Simulation summary

BIr6Sc2 [Fm-3m], (111) face, 18.4 Å film | HSE | calculated band gap: 0.00 eV
Li2MnO6Te [C2] | HISS | net moment: 0.30 μB/atom
Bi2O2Te [I4/mmm], Se incorporated on the O sublattice, 1 in 10 | HSE (remark: doubtful: it includes the strain energy of another functional's geometry) | substitution energy: 2.84 eV
Co2PtRh, (100) surface slab, about 7 Å thick, with Ni for the outermost Co | HSE (remark: doubtful) | work function: 4.64 eV
LaMg2 [P6_3/mmc], Cd incorporated on the Mg sublattice (site 1 of 2), 1 in 24 | r²SCAN | substitution energy: -0.46 eV
CrFe3Ta2 [R-3m] | r²SCAN (remark: doubtful) | energy of formation: 0.00 eV/atom
In2La6Sb [P-62m], (10-10) face, 7.5 Å film | LDA | density of states within about 0.2 eV of the Fermi level: 1.591 states/eV per atom
HfS2SnTe2 [P2/m], two-dimensional (2D) nanosheet, 1 layer | LDA | density of states within about 0.2 eV of the Fermi level: 0.142 states/eV per atom
PdZnF6 [R-3], (11-20) surface, 5.0 Å film | r²SCAN+D3(BJ) | ionization energy: 8.89 eV
Ir3Ti4 [P-1], (001) face, 11.7 Å film | r²SCAN | mean distance to the nearest neighbour: 2.565 Å | distance between the film's outermost nuclei: 10.71 Å | shortest distance between two atoms: 2.462 Å
Mn2CoO6 [P-31m], sheet, 1 layer | HSE06+D3(BJ) | ionization energy: 9.61 eV
Ba4Ca5Se3Te6 [C2] | MS1 (remark: doubtful: it includes the strain energy of another functional's geometry) | energy of formation: -1.89 eV/atom